A surface Rh atom (bonded to H and 9 Rh; level with the adsorbate-free surface's top heavy atom; one of 2 alike) beside reacted SiH2 (split into SiH (on Rh) and H (on Rh)) on clean (111) surface of rhodium (adsorption density 1.01 nm⁻²) was studied in PBEsol ΔSCF on r2SCAN+rVV10 geometries (remark: its lab check passed, but had no case like this; other products may be lower), where its core-level Rh 3d5/2 binding energy (from the Fermi level, calibrated to one measured line) equals 306.79 eV and its core-level Rh 3d5/2 binding-energy shift (relative to the substrate's own line) equals -0.42 eV.